Calculated properties

| crystal | symmetry | system | method | remark | result |
|---|---|---|---|---|---|
| rock-salt TiC | - | Au replacing Ti | DFT-PBEsol | not checked against measurements | isotropic principal value of the elastic dipole (positive if it expands the crystal) 5.5 eV |
| Cu | - | Ge-vacancy complex, in the energetically most favorable arrangement on its migration route | DFT-PBEsol | a rival form or path lies close; this method missed its lab check | isotropic principal value of the elastic dipole (positive if it expands the crystal) -1.1 eV |
| GaP | - | Mg interstitial, in the energetically most favorable arrangement on its migration route | DFT-r2SCAN | not checked against measurements | isotropic principal value of the elastic dipole (positive if it expands the crystal) (charge +2, Fermi level at the valence band top) 11.0 eV |
| diamond cubic Si | Fd-3m | interstitial Na, in the lowest form on its migration path | DFT-HSE06 | the same calculation in r2SCAN missed its lab check | isotropic principal value of the elastic dipole (positive if it expands the crystal) (charge +1, Fermi level at the valence band top) 8.9 eV |
| diamond (C) | - | substitutional Ge dopant, minimum-energy configuration at every charge state | DFT-HSE06 | - | isotropic principal value of the elastic dipole (positive if it expands the crystal) (charge 0) 31.8 eV |
| W | - | substitutional Cu dopant | RPBE | the same calculation in PBEsol missed its lab check | isotropic principal value of the elastic dipole (positive if it expands the crystal) -4.9 eV |
| zinc-blende AlAs | F-43m | Si on Al's site, in its lowest form at each charge | DFT-r2SCAN | not checked against measurements | isotropic principal value of the elastic dipole (positive if it expands the crystal) (charge +1, Fermi level at the valence band top) -1.9 eV |
| 3C-SiC | No. 216 | Fe replacing Si, minimum-energy configuration at every charge state | DFT-HSE06 | not checked against measurements | isotropic principal value of the elastic dipole (positive if it expands the crystal) (charge -1, Fermi level at the valence band top) 6.8 eV |
| zinc-blende Si0.5Ge0.5 | No. 216 | Fe interstitial, ordered phase of the alloy, minimum-energy defect configuration at each q | DFT-r2SCAN | not checked against measurements | isotropic principal value of the elastic dipole (positive if it expands the crystal) (charge 0) 1.2 eV |
| MgO | - | Cr replacing Mg, minimum-energy configuration at every charge state | DD-r2SCAN | the supercell may bias an open shell's anisotropy; not checked against measurements | isotropic principal value of the elastic dipole (positive if it expands the crystal) (charge +1, Fermi level at the valence band top) -0.8 eV |
| diamond-cubic Ge | Fd-3m | P on Ge's site, in its lowest form at each charge | DD-r2SCAN | - | isotropic principal value of the elastic dipole (positive if it expands the crystal) (charge +1, Fermi level at the valence band top) -1.4 eV |
| zinc-blende ZnS | F-43m | interstitial Cu, in the lowest form on its migration path | DFT-HSE06 | not checked against measurements | isotropic principal value of the elastic dipole (positive if it expands the crystal) (charge +1, Fermi level at the valence band top) 5.7 eV |
| Pt | - | substitutional Sn dopant | DFT-PBEsol | this method missed its lab check | isotropic principal value of the elastic dipole (positive if it expands the crystal) 7.0 eV |
| Ta | Im-3m | Be on Ta's site | RPBE | the same calculation in PBEsol missed its lab check | isotropic principal value of the elastic dipole (positive if it expands the crystal) -8.1 eV |
| Ag | - | substitutional Zn dopant | DFT-r2SCAN | the same calculation in PBEsol missed its lab check | isotropic principal value of the elastic dipole (positive if it expands the crystal) -2.0 eV |
| Nb | - | substitutional Au dopant | DFT-PBEsol | this method missed its lab check | isotropic principal value of the elastic dipole (positive if it expands the crystal) -2.0 eV |
| L12 ScAl3 | No. 221 | Y replacing Sc | DFT-PBEsol | not checked against measurements | isotropic principal value of the elastic dipole (positive if it expands the crystal) 4.4 eV |
| cubic ZrN | - | Si replacing Zr | DFT-PBEsol | not checked against measurements | isotropic principal value of the elastic dipole (positive if it expands the crystal) -9.9 eV |
| Rh | - | substitutional Ge dopant | DFT-r2SCAN | the same calculation in PBEsol missed its lab check | isotropic principal value of the elastic dipole (positive if it expands the crystal) 0.6 eV |
| B2 AlRu | No. 221 | W replacing Al | DFT-PBEsol | not checked against measurements | isotropic principal value of the elastic dipole (positive if it expands the crystal) 4.3 eV |
| fluorite CaF2 | - | vacant F site, minimum-energy configuration at every charge state | DFT-HSE06 | the supercell may bias an open shell's anisotropy; not checked against measurements | isotropic principal value of the elastic dipole (positive if it expands the crystal) (charge 0) 0.6 eV |
| fluorite-type NiSi2 | - | Sn replacing Ni | DFT-r2SCAN | not checked against measurements | isotropic principal value of the elastic dipole (positive if it expands the crystal) 28.3 eV |
| bcc Fe | Im-3m | Li on Fe's site | RPBE | this method missed its lab check | isotropic principal value of the elastic dipole (positive if it expands the crystal) 1.5 eV |
| Ni | - | monovacancy | RPBE | this method missed its lab check | isotropic principal value of the elastic dipole (positive if it expands the crystal) -4.3 eV |